[r²SCAN] Os₆Re (Pnma, no. 62): G = 274 GPa, elastic modulus (E) = 678 GPa
[r²SCAN] ferrous orthosilicate (Imm2, no. 44): total magnetic moment per atom = 1.14 Bohr magnetons per atom